Crystal, Case, Theory, Remark, Reactant complex energy with respect to the isolated molecule and the empty glass [eV]
GeSe₂ (amorphous), "reaction Se-Se + H2S → Se-SH + H-Se of one molecule with one Se-Se bond, at one 2.36 Å bond picked as typical, with the attacked Se bonded to 1 Se and 1 Ge, and the leaving Se to 1 Ge and 1 Se at an angle of 98° to the bond", rev-vdW-DF2 on r2SCAN+rVV10 geometries, not checked against measurements; a learned potential made the glass, -0.27